Computed values

Rb24Pb7MnF48 (P-1, triclinic) / HSE06 / computed bandgap 1.4 eV
indium(III) selenide (P1, triclinic), without spin polarization / r2SCAN+rVV10 / computed bandgap 0.9 eV [observed: In2Se3 (phase not stated): band gap = 1.25 eV (298 K)]
RhSbSe (P213, cubic) / HSE06 / computed bandgap 1.2 eV
Al2AsP (P-4m2, tetragonal) / HSE06 / computed bandgap 1.9 eV